Simulation summary

## Ag substituted for one Si atom 0.3 Å below the Si-terminated C49-TiSi2(021) surface, axes a < c < b
r2SCAN+rVV10 on rescaled rev-vdW-DF2 geometries results
remark: the same calculation in rev-vdW-DF2 missed its lab check on pure metals; the real surface would probably be partly covered by its own adatoms
substitution energy (Ag taken from solid Ag, Si returned to solid Si): 0.51 eV
segregation energy (from the like site 5.1 Å deep, negative if this site is favored): -0.90 eV

## Si(100)-(2×1) with 0.5 ML NH2 and 0.5 ML H (one of each on every dimer, NH2 all on one side of the row), band of the N-H stretch of weakly hydrogen-bonded NH bonded to two Si (one mode per cell) at the reacting site after the step N-H* + SiMe3(NMe2) → N-SiMe3* + HNMe2, 1.2 nm² cell
r2SCAN+rVV10 results
remark: not checked against measurements; the product may have lower forms
infrared intensity (per cell, field normal to the surface): 0.2 km/mol

## HfAl2O5 in the amorphous state, one Kr atom, at one cell's lowest site, centred 2.09 Å from the nearest atom of the undisturbed glass, closest contact Kr to O 2.62 Å
r2SCAN on r2SCAN+rVV10 geometries results
remark: not checked against measurements; a learned potential made the glass; bonds of the glass change
solution energy (from the free gas, negative if bound): 3.16 eV

## hexagonal La2O3, N_O–H_i center, charge -1, spin 1/2, on the O site with 6 La at a mean 2.73 Å, about C3v symmetry, nucleus: H with 1 N at 1.05 Å and 3 La at 2.38 Å, part of the defect and with the most spin
r2SCAN on HSE06 geometries results
remark: this charge is never the stable one
isotropic ¹H hyperfine coupling a: 5.37 MHz
axial ¹H hyperfine coupling b (A∥ = a + 2b): 10.1 MHz
net spin on the atom (in its Voronoi cell): 0.176 electrons